DFT results

Formula  System  Theory  Remark  Log10 of the backward rate constant in s⁻¹ (300 °C, per site at unit coverages)
reaction RhCp(CO)2* + H* → Rh(CO)2* + CpH* on Rh(100)  -  harmonic transition-state theory on rev-vdW-DF2  this method missed its lab check on barriers; the saddle is only one stage's, and another may be higher; DFT didn't follow the whole path  4.0
elementary step CH3OH* + O* ⟶ CH3O* + OH* on O-precovered Ru(10-15) at 8.9 O per nm²  slab cell with a surface area of 1.35 nm²  harmonic transition-state theory on rev-vdW-DF2  this method missed its lab check on clean surfaces' barriers; the layer rearranges into a higher form than its reference, and a lower one may exist; the search may have missed a lower arrangement of the layer  10.0
reaction Ni(dmap)2* → Ni(dmap)* + dmap* on Ni/Si-terminated NiSi(111) precovered with 10.4 O per nm²  1.54 nm² cell, dmap: 1-dimethylamino-2-propoxide  harmonic transition-state theory on optB88-vdW//rev-vdW-DF2  the same calculation in rev-vdW-DF2 missed its lab check on clean surfaces' barriers; the surface itself rearranges; the layer rearranges into a lower form than its reference; the layer has a lower arrangement that the search missed; the barrier may be far too high, as the path may not begin at the reactant's lowest pose; counts from the reactant's rearranged layer; the top may be too high, as its layer is in a higher form than the reactant's; may include a further rebuilding of the surface; a lower path may have been missed  -28.1
reaction Ir(MeCp)* → Ir(cyclo[C(CH2)CHCHCHCH])* + H* on Ir(100)  -  harmonic transition-state theory on r²SCAN+rVV10//rev-vdW-DF2  the same calculation in rev-vdW-DF2 missed its lab check on barriers; an adsorbate's ring lies on the surface, and has nearly left its metal; the barrier may be too low, as DFT didn't follow the whole path  1.8